We ran rev-vdW-DF2 on a sheet of beta-MgCl2 (P-3m1) (1 layer) and found that its EA is 2.42 eV.
When a 2D sheet of MnBi2Te4 (R-3m, #166) (1 layer) is calculated with rSCAN, the EA is 3.97 eV.
We ran PBEsol on the (11-20) surface of ferroelectric LiNbO3 (R3c) (10.4 Å film) and found that its EA is 3.61 eV. Measurements on LiNbO3 (R3c) find an electron affinity of 1.5 eV.
When a 2D sheet of GeSSe (P2/m, #10) (2 layers) is calculated with r²SCAN, the EA is 5.85 eV.
We ran LDA on the NaCl-type LiH(110) surface (14.2 Å film) and found that its EA is 1.80 eV.
When the ordered CdS0.5Se0.5(11-20) surface (R3m, #160) (6.3 Å film) is calculated with HSE06@PBE, the EA is 3.87 eV.
We ran HSE06@PBE on the 2H-SiC(10-10) surface (P63mc, #186) (16.0 Å film, hydrogen-capped) and found that its EA is 2.03 eV.
We ran revPBE+D3 on the La2S3(010) surface (Pnma, #62) (6.1 Å film) and found that its EA is 2.94 eV.